Simulation summary

formula & system & functional & remark & quadrupole coupling C_Q of ¹⁷O [MHz] \\
\hline
amorphous mixed oxide of indium, gallium and zinc in the atomic proportions 3:1:1 & O atom (bonded to 3 In and 1 Ga; 3.55 Å from the defect) at interstitial H (charge +1; as a hydroxyl; nearest metals Zn at 2.3 Å, In at 2.6 Å, In at 2.6 Å, In at 2.6 Å and In at 3.0 Å) & HSE06 on r2SCAN geometries & such values missed their lab check; a learned potential made the glass; the structure isn't a minimum in HSE06; includes a lasting rearrangement of the glass; the sign means little, as η is near 1 & -1.95 \\
amorphous mixed oxide of indium, gallium and zinc in the atomic proportions 2:1:3 & O atom (bonded to 2 In and 2 Zn at 2.01 to 2.13 Å), quenched structure 7, no defects & LAK on r2SCAN geometries & such values missed their lab check; a learned potential made the glass; the sign means little, as η is near 1 & 0.88 \\